Calculated properties

Formula  Space group  Method  Remark  Net moment [μB per atom]
intermetallic FeGa₂Sn  I4̄  DFT (r2SCAN)  the magnetic order is undecided  0.61
BiFe₃O₆ (bismuth iron oxide)  P2₁2₁2₁  r2SCAN+U+rVV10  -  0.00